Hf3TaS4Se4 in Cm, neutral Se-on-S antisite (site 2 of 4), 24-atom cell, from the pure elements by rVV10 => defect formation enthalpy ΔH_f 0.69 eV
Sc5In2Al in I4/mmm, neutral Sc interstitial (Sc_i), 32-atom supercell, elemental reference states by PBEsol => defect formation enthalpy ΔH_f 2.01 eV
SnGe14Si in P3m1, neutral antisite Si on the Sn sublattice (Si_Sn), 64-atom supercell, elemental reference states by r²SCAN+rVV10 (remark: doubtful: it includes the strain energy of another functional's geometry) => defect formation enthalpy ΔH_f -0.25 eV
TiNb2Ru4Al in R-3m, neutral C at an interstitial site (C_i), 32-atom supercell, elemental reference states by optB88-vdW (remark: doubtful: it includes the strain energy of another functional's geometry) => defect formation enthalpy ΔH_f 0.85 eV
Fe3Co2 in I4/mmm, neutral antisite Fe on the Co sublattice (Fe_Co), Fe-rich case, periodic cell with 25 atoms by SevenNet-l3i5 (machine-learned potential) => defect formation enthalpy ΔH_f 0.06 eV
Ti3TaAl2N2 in P3m1, neutral Al vacancy (V_Al) (next to 6 Al and 6 Ti), 32-atom supercell, elemental reference states by HSE06 (remark: doubtful: it includes the strain energy of another functional's geometry) => defect formation enthalpy ΔH_f 3.45 eV
Ba3Pt7Sn2 in C2/m, neutral Sn vacancy (V_Sn), 36-atom supercell, elemental reference states by HSE06 (remark: doubtful: it includes the strain energy of another functional's geometry) => defect formation enthalpy ΔH_f 1.30 eV
Hf3GaC in Cmcm, neutral antisite Hf on the Ga sublattice (Hf_Ga), 30-atom supercell, elemental reference states by r2SCAN => defect formation enthalpy ΔH_f 2.84 eV
Cd3InAlO6 in R3m, neutral H at an interstitial site (H_i), 33-atom supercell, elemental reference states by r²SCAN-L (remark: doubtful: it includes the strain energy of another functional's geometry) => defect formation enthalpy ΔH_f -0.09 eV
SrCaMgPSb in Cmc21, neutral Mg vacancy, 30-atom cell, from the pure elements by PBEsol (remark: doubtful) => defect formation enthalpy ΔH_f 2.72 eV
Li2HfTeO6 in R3, neutral Hf vacancy (V_Hf), 70-atom supercell, elemental reference states by LDA (remark: doubtful: it includes the strain energy of another functional's geometry) => defect formation enthalpy ΔH_f 18.48 eV
BaCaCu2Si2 in P-3m1, neutral Ca vacancy (V_Ca), 24-atom supercell, elemental reference states by r2SCAN (remark: doubtful: it includes the strain energy of another functional's geometry) => defect formation enthalpy ΔH_f 4.05 eV
GeSi5C5Sn in P2, neutral C vacancy (V_C) (site 2 of 3), 24-atom supercell, elemental reference states by SevenNet-0 (machine-learned potential) => defect formation enthalpy ΔH_f 1.07 eV
Zr4Ti3N7 in P-1, neutral Ti vacancy (site 2 of 2), 28-atom cell, from the pure elements by PET-OMAD-S (machine-learned potential) => defect formation enthalpy ΔH_f 3.66 eV
Hf3Zr3CN3 in Cm, neutral N vacancy (site 1 of 3), 30-atom cell, from the pure elements by PBEsol => defect formation enthalpy ΔH_f 3.71 eV
Ca2Pt3CuAs4 in P-4m2, neutral As vacancy (V_As) (site 1 of 3), 30-atom supercell, elemental reference states by PET-OMat-S (machine-learned potential) => defect formation enthalpy ΔH_f 0.70 eV
CrIr3 in P63/mmc, neutral antisite Ir on the Cr sublattice (Ir_Cr), Ir-rich case, periodic cell with 24 atoms by r²SCAN+rVV10 (remark: doubtful: it includes the strain energy of another functional's geometry) => defect formation enthalpy ΔH_f 0.27 eV
CuMoO4 in Cmcm, neutral O interstitial (O_i), 36-atom supercell, elemental reference states by r²SCAN+rVV10 => defect formation enthalpy ΔH_f 1.41 eV
Ta2WMoN4 in P3m1, neutral antisite W on the Ta sublattice (W_Ta) (site 2 of 2), 32-atom supercell, elemental reference states by LDA (remark: doubtful: it includes the strain energy of another functional's geometry) => defect formation enthalpy ΔH_f 1.57 eV
In4GaBAs6 in P1, neutral antisite Ga on the In sublattice (Ga_In) (site 1 of 4), 36-atom supercell, elemental reference states by r²SCAN+D4 (remark: doubtful: it includes the strain energy of another functional's geometry) => defect formation enthalpy ΔH_f -0.26 eV
YRh4Ga2Al in R-3m, neutral Y vacancy (V_Y), 32-atom supercell, elemental reference states by PBEsol => defect formation enthalpy ΔH_f 2.92 eV
La2Pd4InAl3 in C222, neutral antisite Pd on the Al sublattice (Pd_Al) (4-fold site), 30-atom supercell, elemental reference states by r²SCAN+SOC (remark: doubtful: it includes the strain energy of another functional's geometry) => defect formation enthalpy ΔH_f 0.25 eV
WO3 in P-421m, neutral Li interstitial, 32-atom cell, W-rich by LDA (remark: doubtful: it includes the strain energy of another functional's geometry) => defect formation enthalpy ΔH_f -2.35 eV
La3Pt2Si4 in C2/m, neutral antisite Pt on the Si sublattice (Pt_Si) (next to 2 Pt and 1 Si), 27-atom supercell, elemental reference states by HSE06 (remark: doubtful: it includes the strain energy of another functional's geometry) => defect formation enthalpy ΔH_f 0.25 eV